Computed values

According to HSE06@PBE, GeHf<sub>3</sub>O<sub>8</sub> in Pmmm has a calculated minimum vertical band gap of 3.059 eV. At the PBEsol level, Mn<sub>3</sub>Sn in P6<sub>3</sub>/mmc ((0001)-plane biaxial strain: +1.6%) shows a strain perpendicular to the (0001) plane of -0.900 %.